DFT results

1. fluorinated α-Al2O3(0001), with 10.2 F per nm², reaction Al* + F* + SiH4(g) → AlH* + SiH3F(g) at a top Al atom (originally bonded to 3 F and 3 O), in a rebuilt form of the surface, 1.37 nm² cell: rev-vdW-DF2//r2SCAN+rVV10 (remark: not checked against measurements; a state may be metastable; the starting site has a lower form; the surface has many rebuilt forms, and lower ones may exist) reaction energy of the ligand uptake step 0.61 eV
2. the gas-phase dissociative ionization e⁻ + BMe(OiPr) → B(OiPr)⁺ + CH3 + 2 e⁻: CCSD(T)//ωB97X-D3(BJ) (remark: not checked against measurements) thermodynamic threshold energy at 0 K 10.93 eV
3. thallium-doped InAs (F-43m) with a dopant concentration of 5.6×10²⁰ atoms/cm³ (3.12% of the indium replaced), periodic doping, neutral charge state, lattice vectors held at pristine r2SCAN+rVV10 values, SOC off: HSE06 on r2SCAN geometries (remark: this method missed its lab check) calculated E_g(doped) − E_g(undoped), taken between host-like band edges -0.052 eV
4. gaseous Ge(O)H2, name: dihydridooxogermanium: ωB97X-D3(BJ) zero-point energy 0.463 eV
5. reactant complex of the gas-phase ligand exchange Ir(CH2CHCHCH2)Cp + AlH3 → IrH(CH2CHCHCH2) + AlH2Cp, multiplicity: singlet: ωB97X-D3(BJ) distance between the Ir and C atoms whose bond is broken in the reaction 2.19 Å, Mayer bond index of the Ir-C bond that the reaction cleaves 2.20, distance between the Al and H atoms whose bond is broken in the reaction 1.61 Å, Mayer bond index of the Al-H bond that the reaction cleaves 0.94, r(Ir–H) for the bond made in the reaction 3.39 Å, Mayer bond order of the new Ir–H bond made by the reaction 0.00
6. Rh2Si (Pnma), Cl on Si's site: RPBE + defect scattering theory (remark: not checked against measurements) orientationally averaged specific residual resistivity (dilute limit) 45.1 μΩ cm per at.%
7. CH₃CCH_ad → CH₃CC_ad + H_ad on TiSi₂(021) (C49 phase, Si termination, axes b > c > a): optB88-vdW//rev-vdW-DF2 (remark: not checked against measurements) ΔE of reaction with adsorbates at infinite separation 0.04 eV
8. a stack of MoSe2, WSe2 and WSe2 (bottom to top) in AbA BcB AbA stacking, sites lettered from the bottom, anions in capitals, strained to a common lattice: rev-vdW-DF2 (remark: not checked against measurements) lattice constant 3.297 Å, interlayer adhesion energy per interface 22.39 meV Å⁻², potential step (top vacuum minus bottom vacuum) 40.4 mV, 2D electric polarization along the upward surface normal 0.358 pC/m
9. isolated Mo adatom on Mo(110) with in-surface Ti at a concentration of 1/4 ML: transition-state theory on RPBE with r2SCAN+rVV10's prefactor (remark: not checked against measurements; the added element's arrangement is assumed) site-to-site jump frequency per path along the easiest direction at 25 °C 5.1e-07 s⁻¹, site-to-site jump frequency per path along the easiest direction at 100 °C 0.0029 s⁻¹, site-to-site jump frequency per path along the easiest direction at 250 °C 55 s⁻¹, site-to-site jump frequency per path along the easiest direction at 400 °C 13000 s⁻¹
10. near-interface dangling-bond defect on a C atom bonded to three Si atoms, in SiO₂ on the polar (0001)/(000-1) surfaces of 4H-SiC, 0.8 Å into the 4H-SiC from interface 2, the C face, (000-1), of 4H-SiC against SiO2, total charge 0, reaction: C-H + H2O → C-OH + H2: HSE06 + transition-state theory with a kT/h prefactor (remark: one path at one site in one model; an end point may not be fully relaxed; not checked against measurements) zero-point-corrected log10 of the reverse reaction rate in s⁻¹ at 125 °C -37.3, zero-point-corrected log10 of the reverse reaction rate in s⁻¹ at 400 °C -16.6
11. an N dangling bond (backed by two Si) near the interface of SiO2 on Si3N4 (model 2), 5.1 Å into the amorphous Si3N4 from interface 1: HSE06 (remark: one site in one model; this method missed its lab check) ε(0/-1) − E_VBM, a-Si₃N₄ 1.09 eV, (0/-1) charge transition level below the CBM of amorphous Si₃N₄ 3.36 eV, ε(0/-1) − E_VBM, a-SiO₂ 3.85 eV, (0/-1) charge transition level below the CBM of amorphous SiO₂ 3.63 eV
12. cubic Dy₂O₃, titanium substitutional on dysprosium (Ti_Dy), at the 8a Wyckoff position with 6 O nearest neighbours, average distance 2.28 Å: r²SCAN distance between Ti and its nearest neighbor O in the -1 charge state 2.26 Å, titanium displacement from the lattice site in the -1 charge state 0.00 Å
13. gaseous MoPhCl5, name: pentachloro(phenyl)molybdenum: ωB97M-V//ωB97X-D3(BJ) ΔE_relax (cation, neutral geometry → rearranged cation geometry) -2.93 eV, energy of the optimised anion relative to the vertically formed anion -0.28 eV
14. diamond cubic Si (Fd-3m), interstitial Hf, in its lowest form at each charge: r²SCAN (remark: the spin is unsure) lowest eigenvalue of the elastic dipole tensor in charge state 0 (positive for lattice expansion) 6.5 eV, P_2 (q = 0), elastic dipole tensor eigenvalue with P_1 ≤ P_2 ≤ P_3 (positive for expansion) 6.8 eV, highest principal component of the elastic dipole tensor, P_max (charge state 0, positive for expansion of the host) 6.8 eV
15. aqueous cleavage of the Si-H bond of Si-H on the dimer of a nine-atom cage cut from Si(100) and capped with H (a cluster model of silicon) by OH⁻, 3 extra explicit H2O, [etchant] = 1 M, associative pathway: r2SCAN-D4/SMD//B3LYP-D4 (remark: this method missed its lab check; in ωB97M-V/SMD it lies below a neighboring minimum, so is no barrier from that side) ΔG‡ for H transfer via TS3 measured from the separated reactants at 25 °C 43.6 kJ/mol
16. an isolated pair of neutral Cu and Bi atoms, lowest electronic state found, relative to the separate atoms: scalar-relativistic CCSD(T) (remark: not checked against measurements) E_int at R = 0.8 Å 520.6 eV, E_int at R = 0.9 Å 323.0 eV, E_int at R = 1 Å 202.5 eV
17. reaction 1/2 [RhCl3]2(g) + 4 AlI3(g) → RhAl(s) + 3 AlClI2(g) + 3 I2(g): CCSD(T) with measured sublimation enthalpies and rev-vdW-DF2's formation energy of the solid reaction enthalpy ΔH at T = 298 K -1.45 eV
18. W (Im-3m), Bi on W's site at the 1/2⟨111⟩ screw dislocation, Burgers vector 1/2⟨111⟩, line along ⟨111⟩, one defect per 8.2 Å of line: PBEsol bulk value of the shortest Bi bond length 2.8 Å, Löwdin partial charge of Bi in bulk material 0.06 e
19. O3 adsorbed on Pt(111): detailed balance with unit sticking on RPBE//rev-vdW-DF2 (remark: the same calculation in rev-vdW-DF2 missed its lab check on binding energies) log10 of the desorption rate constant in s⁻¹ at 200 °C 6.3, log10 of the desorption rate constant in s⁻¹ at 300 °C 8.1, log10 of the desorption rate constant in s⁻¹ at 400 °C 9.3
20. gas-phase reaction W(NEtMe)6 → WH(NEtMe)5 + MeN=CHMe: PBE0-D3(BJ) magnitude of the imaginary frequency at the transition state 184 cm^-1, length of the C-H bond being cleaved at the first-order saddle point 1.316 Å, length of the W-N bond being cleaved at the first-order saddle point 3.124 Å, forming W-H bond length in the transition state 1.878 Å
21. 4H-SiC (P6₃mc), copper substitutional on silicon (Cu_Si), 4H polytype, neutral defect on the hexagonal Si site with 3 unpaired electrons, orientational average: r2SCAN + T-matrix and Boltzmann transport (remark: this method missed its lab check; leaves out scattering by the defect's spin or reorientation) defect density required to reduce the lattice thermal conductivity by 10% at 300 K 3.1e+18 cm^-3, defect density required to reduce the lattice thermal conductivity by 50% at 300 K 7.6e+19 cm^-3
22. Al2O3 on Al0.25Ga0.75N(0001), Ga atom (bonded to 2 N at 2.00 to 2.01 Å and 1 Al at 2.77 Å; 2.3 Å from the defect's centre; 0.5 Å into the Al0.25Ga0.75N from the interface at the Ga face (0001) of Al0.25Ga0.75N) at an N vacancy (charge +1; 1.5 Å into the Al0.25Ga0.75N from the interface at the Ga face (0001) of Al0.25Ga0.75N) in a stack: r2SCAN ΔSCF on HSE06 geometries (remark: atoms' shifts narrowly missed their lab check; one small model of the interface; the glass has partly ordered; includes a wider rearrangement of the stack; atoms move off their sites) Ga 2p binding energy shift referenced to the average in the interior of defect-free Al₀.₂₅Ga₀.₇₅N 0.15 eV
23. interstitial H near the interface of amorphous HfO2 on amorphous SiO2, 4.0 Å into the amorphous SiO2 from interface 2, bonded to 1 O at charge +1, bonded to 1 Si at charge -1: TASK (remark: one site in one model; includes a wider rearrangement of the stack; its depth differs with its charge; the same calculation in HSE06 missed its lab check) ε(+1/-1) − E_VBM, a-HfO₂ 3.10 eV
24. porous OSG (SiCOH) network of composition Si₂₇C₁₈O₄₅H₅₄ with three Si atoms for every two methyl groups, reaction Si-CH3 + H2O → Si-OH + CH4 of one molecule with one Si-CH3 bond, one bond chosen for a low TS, 1.84 Å long, coordination 3 O + 1 C at the attacked Si and 3 H + 1 Si at the leaving C, angles to the bond at that C 110°, 111°, 111°: transition-state theory on r2SCAN+rVV10 (remark: not checked against measurements; the glass is a bond-switching model; includes a lasting rearrangement of the glass; no tunnelling or back reaction) log₁₀ of the pseudo-first-order rate constant per bond in s⁻¹, in equilibrium with gas at 1 bar and 400 °C -6.3, log₁₀ of the pseudo-first-order rate constant per bond in s⁻¹, in equilibrium with gas at 1 bar and 900 °C -1.2